First-principles data

formula  symmetry  theory  formation enthalpy [eV/atom]
TlPbI3  R-3  r²SCAN  -0.7
NiFeAlO4  P4122  r2SCAN+U  -2.2